the aqueous cleavage of the Si-N bond of Si(NH2)F2-NHSiH3 (a cluster model of silicon nitride) by two HF, 3 further explicit waters, etchant at 1 mol/L, its parts already together, associative path | ωB97M-V/SMD//B3LYP-D4 (remark: this method missed its lab check; in ωB97M-V/SMD it lies below a neighboring minimum, so is no barrier from that side) | Gibbs energy ΔG of transition state 3 (involving 2 hydrogen transfers) at 25 °C referenced to the reactants at infinite separation -50.6 kJ mol⁻¹
gaseous Fe(C16H22Si2) (C16H22Si2 has SMILES C=C([Si](C)(C)[c-]1cccc1)[Si](C)(C)[c-]1cccc1), from the P21/c polymorph, 4 formula units per primitive cell | rev-vdW-DF2 | dipole moment μ 0.19 D | average Fe-C bond distance 2.037 Å
protonolysis reaction SiH(CH3)2(OH)(g) + H2O(g) → SiH(CH3)(OH)2(g) + CH4(g) | r2SCAN-D4//ωB97X-D3(BJ) (remark: the same calculation in ωB97M-V missed its lab check on activation energies) | Δ‡H at 298 K (singlet PES, referenced to separated reactants) 145.1 kJ mol⁻¹
AlNi (Pm-3m), solute Bi atoms, chemical potentials bounded by the elemental phases or spontaneous vacancy formation, competing compounds not considered | optB86b-vdW on r2SCAN geometries (remark: the same calculation in r2SCAN missed its lab check; this route is in doubt) | Q (V_Al mechanism, equilibrium, Ni-rich, from the most stable site) 2.16 eV | Al-rich equilibrium activation enthalpy of diffusion via V_Al, with its most stable site as the zero of energy 3.22 eV
hydroxylated β-Ga2O3(010) at a terminal OH coverage of 5.8 nm⁻² and a bridging OH coverage of 5.8 nm⁻², adsorbed product of the step O-GaEt2* + H2O → O-GaEt(OH)* + C2H6 (earlier: GaEt3 binds at O-H and loses Et as C2H6), coverage 0.73 × 10¹⁴ cm⁻² | r2SCAN on r2SCAN+rVV10 geometries (remark: the product may have lower forms) | vacuum-level shift upon adsorption (vs. the adsorbate-free surface) -0.30 eV
Ag at the coincidence interface of Rh(111) with Ta-terminated WC-type TaN(0001), one solute atom per 1.00 nm², matched at 16:13 surface cells, rotated by 13.9°, TaN strained by 1.5% and 1.5% | DFT (r2SCAN) (remark: this method missed its lab check; an idealized interface, with no sites tried inside the TaN; the host has moments that may be an artifact; the conductor would break within itself first) | change in ideal work of separation per segregant atom, Rice-Wang thermodynamic model, segregant on the Rh fracture surface (negative if embrittling) -0.77 eV | change in the Griffith work of interfacial separation due to the solute (solute on the Rh fracture surface) -0.12 J/m^2
third intermediate in the aqueous cleavage of the Si-N bond of SiF2-NH in the ring SiF2NH(SiH2NH)3 (a cluster model of silicon nitride) by water (helped by H3PO4), 3 further explicit waters, etchant at 1 mol/L, associative path; at this point: adduct | B3LYP-D4/C-PCM | distance between the central Si and the leaving N 1.960 Å
intermediate of the gas-phase ligand exchange AlH(CH3)2 + Al(N(CH3)2)3 → AlH(N(CH3)2)(CH3) + Al(N(CH3)2)2(CH3), 2S+1 = 1, both reactant-side and product-side bonds present | ωB97X-D3(BJ) | Al–C distance (bond broken in the reaction) 2.14 Å | Mayer bond order of the Al–C bond broken in the reaction 0.56 | Al–N distance (bond broken in the reaction) 1.95 Å | Mayer bond order of the Al–N bond broken in the reaction 0.65 | separation of the aluminum and nitrogen atoms between which the reaction forms a bond 1.94 Å | Mayer bond order for the aluminum–nitrogen bond established in the course of the reaction 0.62
tetragonal (P42/nmc) ZrO2 with Si on 3.12% of the cation sites and Ti on 3.12% of the cation sites, stress-free, one quasi-random Zr30SiTiO64 cell | hybrid DFT (HSE06) (remark: not checked against measurements) | mean electronic dielectric constant 4.70
the gas-phase silylation RuOF4 + SiHCl3 → RuO(SiCl3)F3 + HF | PW6B95-D3(BJ)//ωB97X-D3(BJ) (remark: not checked against measurements; a species has a lower, rearranged form) | ΔrH(298 K) -94.4 kJ mol⁻¹
decomposition of surface-bound CF2O to surface-bound CFO and fluorine adatom on Ir(100) | harmonic transition-state theory on RPBE//rev-vdW-DF2 | 300 °C reverse rate constant per site at unit coverages, log10(k/s⁻¹) 3.8 | log₁₀ of the surface reaction probability per collision from the gas phase at 300 °C -6.9
amorphous indium gallium zinc oxide with an atomic ratio of In:Ga:Zn = 1:4:1, O atom (bonded to 1 In and 2 Ga; 2.78 Å from the defect) at an O vacancy (charge +2; the missing O was bonded to 1 In and 2 Ga; nearest metals Ga at 2.1 Å, In at 2.1 Å, Ga at 2.6 Å, Ga at 3.0 Å and In at 3.5 Å) | DFT (r2SCAN) (remark: such values missed their lab check; a learned potential made the glass) | ¹⁷O C_Q 4.46 MHz | EFG tensor asymmetry 0.56